DFT results

DFT (LDA) gives a neutral vacancy on the Ga sublattice in AlGaP2 in R3m (supercell size: 28 atoms, reference: pure elements) (remark: doubtful: it includes the strain energy of another functional's geometry) a defect formation energy of 3.20 eV.

DFT (PBE) gives a neutral interstitial H atom in B6La in Pm-3m (28-atom host supercell, La-rich regime) a defect formation energy of 1.40 eV.